According to r2SCAN, Pd12Zr2GeSi3 (P-6) (remark: doubtful: the cell and its end members may not have kept one structure) has an energy of mixing from Pd4GeSi and Pd4ZrSi in the P-6 structure of -4.403 meV/atom.